{"formula": "Sn7Si9", "sg": "Cm", "case": "As substituting for Si (site 3 of 9), 1 in 27", "xc": "PET-MAD-S 1.6 (machine-learned potential)", "substitution energy E_sub [eV]": -0.18}